{"formula": "low-temperature libethenite (copper hydroxyphosphate)", "xc": "DFT (r2SCAN)", "magnetization M [Bohr magnetons per atom]": 0.00}
{"formula": "monoclinic MgCrF5", "sg": "C2/c, no. 15", "xc": "r²SCAN+U", "magnetization M [Bohr magnetons per atom]": 0.43}
{"formula": "FrFe(CO3)2", "sg": "R-3", "xc": "r²SCAN+U", "magnetization M [Bohr magnetons per atom]": 0.00}
{"formula": "monoclinic BaAg2CuF6", "sg": "P21/c, no. 14", "xc": "r²SCAN+U", "magnetization M [Bohr magnetons per atom]": 0.10}
{"formula": "tetragonal CaLa9Y2", "sg": "P4/mmm, no. 123", "xc": "DFT (r2SCAN)", "magnetization M [Bohr magnetons per atom]": 0.00}
{"formula": "trigonal RbNiInBr6", "sg": "P312, no. 149", "xc": "r²SCAN+U+rVV10", "magnetization M [Bohr magnetons per atom]": 0.22}
{"formula": "PaPuVO6", "sg": "P-31c", "xc": "DFT (r2SCAN)", "magnetization M [Bohr magnetons per atom]": 0.67}
{"formula": "tetragonal La2Ni4IrSn3", "sg": "P-4m2, no. 115", "xc": "DFT (r2SCAN)", "magnetization M [Bohr magnetons per atom]": 0.11}
{"formula": "orthorhombic copper(II) fluoride (CuF2)", "sg": "Pbcn, no. 60", "xc": "r²SCAN+U", "magnetization M [Bohr magnetons per atom]": 0.00}
{"formula": "Pa2AsON", "sg": "P3m1", "xc": "DFT (r2SCAN)", "magnetization M [Bohr magnetons per atom]": 0.00}
{"formula": "monoclinic BiMnO(PO4)", "sg": "P21/c, no. 14", "xc": "r²SCAN+U", "magnetization M [Bohr magnetons per atom]": 0.00}
{"formula": "tetragonal Mg3MoPt12", "sg": "P4/mmm, no. 123", "xc": "DFT (r2SCAN)", "magnetization M [Bohr magnetons per atom]": 0.00}
{"formula": "rhombohedral CsBiCo2Cl8", "sg": "R-3, no. 148", "xc": "r²SCAN+U+rVV10", "magnetization M [Bohr magnetons per atom]": 0.00}
{"formula": "orthorhombic Bi2PuO6", "sg": "Immm, no. 71", "xc": "DFT (r2SCAN)", "magnetization M [Bohr magnetons per atom]": 0.25}
{"formula": "trigonal EuSb2O6", "sg": "P-31m, no. 162", "xc": "DFT (r2SCAN)", "magnetization M [Bohr magnetons per atom]": 0.00}
{"formula": "orthorhombic TiWCo6", "sg": "Cmmm, no. 65", "xc": "DFT (r2SCAN)", "magnetization M [Bohr magnetons per atom]": 0.46}
{"formula": "rhombohedral Sc2AlMoO6", "sg": "R3, no. 146", "xc": "r²SCAN+U", "magnetization M [Bohr magnetons per atom]": 0.00}
{"formula": "orthorhombic Sc11Ni4Al9", "sg": "Cmmm, no. 65", "xc": "DFT (r2SCAN)", "magnetization M [Bohr magnetons per atom]": 0.00}
{"formula": "orthorhombic Ti4NiGa3", "sg": "Pmm2, no. 25", "xc": "DFT (r2SCAN)", "magnetization M [Bohr magnetons per atom]": 0.14}
{"formula": "orthorhombic Fe2Ni", "sg": "Immm, no. 71", "xc": "DFT (r2SCAN)", "magnetization M [Bohr magnetons per atom]": 2.17}
{"formula": "monoclinic Cr3Te4", "sg": "C2/m, no. 12", "xc": "r²SCAN+rVV10", "magnetization M [Bohr magnetons per atom]": 1.43, "experimental value": "saturation moment per atom 0.857 μB (approximate, printed per Cr atom)"}
{"formula": "orthorhombic Mn2Co3Ge", "sg": "Cmmm, no. 65", "xc": "DFT (r2SCAN)", "magnetization M [Bohr magnetons per atom]": 1.56}
{"formula": "monoclinic FeCrV4O12", "sg": "C2, no. 5", "xc": "r²SCAN+U", "magnetization M [Bohr magnetons per atom]": 0.00}
{"formula": "trigonal Cs3Tl2NpF9", "sg": "P-3m1, no. 164", "xc": "r²SCAN+U", "magnetization M [Bohr magnetons per atom]": 0.20}